Simulation summary

crystal; symmetry; system; method; r²SCAN-based G₀W₀ offset of the lowest unoccupied d level above the conduction band edge [eV]
CrFeO6Rh2; #146; start: r²SCAN; spin-polarised G₀W₀@r²SCAN; 0.00
CdMnO2; #123; start: r²SCAN; spin-polarised G₀W₀@r²SCAN; 3.37